Simulation summary

Sr₂PtZn in Amm2
functional: r²SCAN
mean Bader effective charge QB of Sr: 1.28 e
mean Bader effective charge QB of Pt: -1.85 e
mean Bader effective charge QB of Zn: -0.72 e

MgRhIr2 in Imm2
functional: r²SCAN
mean Bader effective charge QB of Mg: 1.62 e
mean Bader effective charge QB of Rh: -0.44 e
mean Bader effective charge QB of Ir: -0.59 e

Mg2AgAu2 in P4/mbm
functional: r²SCAN
mean Bader effective charge QB of Mg: 1.61 e
mean Bader effective charge QB of Ag: -0.20 e
mean Bader effective charge QB of Au: -1.51 e

La3RhPd2In3 in P-62m
functional: r²SCAN
mean Bader effective charge QB of La: 1.43 e
mean Bader effective charge QB of Rh: -1.22 e
mean Bader effective charge QB of Pd: -1.31 e
mean Bader effective charge QB of In: -0.15 e

NiPd₂F₉ in P321
functional: r2SCAN+U
mean Bader effective charge QB of Ni: 1.60 e
mean Bader effective charge QB of Pd: 1.79 e
mean Bader effective charge QB of F: -0.57 e

HfPdZnIn in F-43m
functional: r²SCAN
mean Bader effective charge QB of Hf: 1.51 e
mean Bader effective charge QB of Pd: -1.25 e
mean Bader effective charge QB of Zn: -0.40 e
mean Bader effective charge QB of In: 0.14 e

InTaOBr₂Cl₂ in C2
functional: r2SCAN+rVV10
mean Bader effective charge QB of In: 0.81 e
mean Bader effective charge QB of Ta: 2.68 e
mean Bader effective charge QB of O: -1.17 e
mean Bader effective charge QB of Br: -0.55 e
mean Bader effective charge QB of Cl: -0.61 e

AlHTe in P1
functional: r2SCAN+rVV10
mean Bader effective charge QB of H: -0.01 e
mean Bader effective charge QB of Te: -1.33 e

AgP₃S₆ in P2/c
functional: r2SCAN+rVV10
mean Bader effective charge QB of Ag: 0.47 e
mean Bader effective charge QB of P: 1.18 e
mean Bader effective charge QB of S: -0.67 e

Pd₆ZnAl in P4/mmm
functional: r²SCAN
mean Bader effective charge QB of Pd: -0.40 e
mean Bader effective charge QB of Zn: 0.56 e
mean Bader effective charge QB of Al: 1.81 e

(NH₄)₂NbCl₆ in Fm3̄m
functional: r2SCAN+rVV10
mean Bader effective charge QB of N: -1.13 e
mean Bader effective charge QB of H: 0.50 e
mean Bader effective charge QB of Nb: 2.20 e
mean Bader effective charge QB of Cl: -0.65 e

LaNiZn in C2/m
functional: r²SCAN
mean Bader effective charge QB of La: 1.27 e
mean Bader effective charge QB of Ni: -0.86 e
mean Bader effective charge QB of Zn: -0.40 e

ScCoB₂ in Pnma
functional: r²SCAN
mean Bader effective charge QB of Sc: 1.59 e
mean Bader effective charge QB of Co: -0.19 e
mean Bader effective charge QB of B: -0.70 e

ordered Sr₁.₅Ca₀.₅Ag in C2/m
functional: r²SCAN
mean Bader effective charge QB of Sr: 0.85 e
mean Bader effective charge QB of Ca: 0.89 e
mean Bader effective charge QB of Ag: -1.72 e

Ba2YbSbO6 in Fm-3m
functional: r²SCAN
mean Bader effective charge QB of Ba: 1.58 e
mean Bader effective charge QB of Yb: 2.15 e
mean Bader effective charge QB of Sb: 3.05 e
mean Bader effective charge QB of O: -1.39 e

CeRu4B4 in I41/acd
functional: r²SCAN
mean Bader effective charge QB of Ce: 1.60 e
mean Bader effective charge QB of Ru: -0.15 e
mean Bader effective charge QB of B: -0.25 e

Zn₃Sb₂ in P4̄2₁m
functional: r²SCAN
mean Bader effective charge QB of Zn: 0.34 e
mean Bader effective charge QB of Sb: -0.51 e

C₁₀H₁₈O₆ in P2₁/c
functional: r2SCAN+rVV10
mean Bader effective charge QB of C: 0.29 e
mean Bader effective charge QB of H: 0.23 e
mean Bader effective charge QB of O: -1.18 e

Li5NiF8 in Cmmm
functional: r2SCAN+U
mean Bader effective charge QB of Li: 0.92 e
mean Bader effective charge QB of Ni: 1.70 e
mean Bader effective charge QB of F: -0.79 e

LaScMn₂Si₂C in Cm
functional: r²SCAN
mean Bader effective charge QB of La: 1.47 e
mean Bader effective charge QB of Sc: 1.64 e
mean Bader effective charge QB of Mn: 0.40 e
mean Bader effective charge QB of Si: -1.10 e
mean Bader effective charge QB of C: -1.72 e

Ag2GaGeS4 in I-4
functional: r²SCAN
mean Bader effective charge QB of Ag: 0.44 e
mean Bader effective charge QB of Ga: 1.31 e
mean Bader effective charge QB of Ge: 1.07 e
mean Bader effective charge QB of S: -0.82 e

Mg₆ZrSn in Amm2
functional: r²SCAN
mean Bader effective charge QB of Mg: 0.92 e
mean Bader effective charge QB of Zr: -2.16 e
mean Bader effective charge QB of Sn: -2.71 e

SrPd2Zn4 in P42/mnm
functional: r²SCAN
mean Bader effective charge QB of Sr: 1.38 e
mean Bader effective charge QB of Pd: -0.92 e
mean Bader effective charge QB of Zn: 0.11 e

ScVMn₄ in R3m
functional: r²SCAN
mean Bader effective charge QB of Sc: 1.47 e
mean Bader effective charge QB of V: 0.47 e
mean Bader effective charge QB of Mn: -0.48 e

C₁₆H₁₀CrO₆S in P2₁/m
functional: r2SCAN+rVV10
mean Bader effective charge QB of Cr: 1.28 e
mean Bader effective charge QB of H: 0.06 e
mean Bader effective charge QB of C: 0.32 e
mean Bader effective charge QB of O: -1.20 e
mean Bader effective charge QB of S: 0.27 e

RbPbBeBr₅ in C2/c
functional: r2SCAN+rVV10
mean Bader effective charge QB of Rb: 0.86 e
mean Bader effective charge QB of Pb: 1.22 e
mean Bader effective charge QB of Be: 1.69 e
mean Bader effective charge QB of Br: -0.75 e

ordered Na₁.₅Li₀.₅BeH₄ in P3̄m1
functional: r²SCAN
mean Bader effective charge QB of Na: 0.87 e
mean Bader effective charge QB of Li: 0.88 e
mean Bader effective charge QB of Be: 1.61 e
mean Bader effective charge QB of H: -0.84 e

PtIn5 in I4/mcm
functional: r²SCAN
mean Bader effective charge QB of Pt: -1.25 e
mean Bader effective charge QB of In: 0.25 e

LaSc₂Ge₄ in Immm
functional: r²SCAN
mean Bader effective charge QB of La: 1.43 e
mean Bader effective charge QB of Sc: 1.52 e
mean Bader effective charge QB of Ge: -1.12 e

Ag2HgSnTeS3 in Cm
functional: r2SCAN+rVV10
mean Bader effective charge QB of Ag: 0.37 e
mean Bader effective charge QB of Hg: 0.46 e
mean Bader effective charge QB of Sn: 1.38 e
mean Bader effective charge QB of Te: -0.27 e
mean Bader effective charge QB of S: -0.77 e

ordered TiI₀.₅Br₁.₅ in Pmn2₁
functional: r2SCAN+U+rVV10
mean Bader effective charge QB of Ti: 1.44 e
mean Bader effective charge QB of I: -0.66 e
mean Bader effective charge QB of Br: -0.74 e

Ti₄CoGa in P4/mcc
functional: r²SCAN
mean Bader effective charge QB of Ti: 0.88 e
mean Bader effective charge QB of Co: -2.06 e
mean Bader effective charge QB of Ga: -1.48 e